harmonic transition-state theory on optB88-vdW//rev-vdW-DF2 gives the decomposition of surface-bound C2H4 to 2 surface-bound CH2 fragments on the Ru(10-15) facet (remark: the same calculation in rev-vdW-DF2 missed its lab check on barriers) a base-10 logarithm of the forward reaction rate constant in s⁻¹ at 200 °C of 2.5, a base-10 logarithm of the forward reaction rate constant in s⁻¹ at 300 °C of 4.4, a base-10 logarithm of the forward reaction rate constant in s⁻¹ at 400 °C of 5.8, a log10 of the reverse rate constant in s⁻¹ at 300 °C, per site at unit coverages of 5.9 and a reactive sticking coefficient at 300 °C (log10) of 0.0.
harmonic transition-state theory on rev-vdW-DF2 predicts that the surface reaction cyclo[C(CH2CH2)CHCHCHCH](ads) → cyclo[C(CHCH2)CHCHCHCH](ads) + H(ads) on Mo(110) (remark: this method missed its lab check on barriers) has a base-10 logarithm of the forward reaction rate constant in s⁻¹ at 200 °C of 12.7, a base-10 logarithm of the forward reaction rate constant in s⁻¹ at 300 °C of 12.8, a base-10 logarithm of the forward reaction rate constant in s⁻¹ at 400 °C of 12.8 and a log10 of the reverse rate constant in s⁻¹ at 300 °C, per site at unit coverages of 4.0.
harmonic transition-state theory on r2SCAN+rVV10//rev-vdW-DF2 gives the reaction cyclo[CCCH2CH2CHCHCH2CH]* → cyclo[CCCH2CHCHCHCH2CH]* + H* on Rh(211) (remark: the same calculation in rev-vdW-DF2 missed its lab check on barriers; the slab's lower magnetic state isn't used) a base-10 logarithm of the forward reaction rate constant in s⁻¹ at 200 °C of 6.7, a base-10 logarithm of the forward reaction rate constant in s⁻¹ at 300 °C of 7.8, a base-10 logarithm of the forward reaction rate constant in s⁻¹ at 400 °C of 8.6 and a log10 of the reverse rate constant in s⁻¹ at 300 °C, per site at unit coverages of 5.7.